Simulation summary

Within r²SCAN, Hf₄Ru₅Y [P4/mmm] is found to have a single-crystal elastic constant C11 of 365 GPa, a single-crystal elastic constant C12 of 99.6 GPa, a single-crystal elastic constant C13 of 96.8 GPa, a single-crystal elastic constant C33 of 351 GPa, a single-crystal elastic constant C44 of 74.6 GPa and a single-crystal elastic constant C66 of 77.9 GPa. Ga₂Sr₂Zn [C2/m] was studied in r²SCAN, where its single-crystal elastic constant C44 equals 29.6 GPa, its single-crystal elastic constant C55 equals 18.3 GPa, its single-crystal elastic constant C66 equals 24.5 GPa, its single-crystal elastic constant C15 equals 0.4 GPa, its single-crystal elastic constant C25 equals -4.6 GPa and its single-crystal elastic constant C35 equals 3.7 GPa.